Calculated properties

compound & symmetry & functional & result \\
\hline
Y3Sn2Si2 & C2/m & r2SCAN & average Bader volume of Y 17.3 Å3; average Bader volume of Sn 34.4 Å3; average Bader volume of Si 23.4 Å3 \\
KRuInH₆ & P312, trigonal & r2SCAN & average Bader volume of K 22.6 Å3; average Bader volume of Ru 17.2 Å3; average Bader volume of In 18.7 Å3; average Bader volume of H 9.1 Å3 \\
Mg₃₀MnAlO₃₂ & P4/mmm, tetragonal & r²SCAN+U & average Bader volume of Mg 4.5 Å3; average Bader volume of Mn 11.5 Å3; average Bader volume of Al 3.3 Å3; average Bader volume of O 14.0 Å3 \\
RbAcNb₂O₇ & P4/mmm, tetragonal & r2SCAN & average Bader volume of Rb 28.1 Å3; average Bader volume of Ac 19.4 Å3; average Bader volume of Nb 9.4 Å3; average Bader volume of O 15.1 Å3 \\